With DD-RSH-CAM, we obtain for Ti substituting for Al (TiAl) in rhombohedral AlLaO3 a distance between Ti and its nearest neighbor O in the +1 charge state of 1.92 Å, a Ti off-site displacement, q = +1 of 0.00 Å, a distance between Ti and its nearest neighbor O in the 0 charge state of 1.98 Å, a Ti off-site displacement, q = 0 of 0.00 Å, a distance between Ti and its nearest neighbor O in the -1 charge state of 2.04 Å and a Ti off-site displacement, q = -1 of 0.00 Å.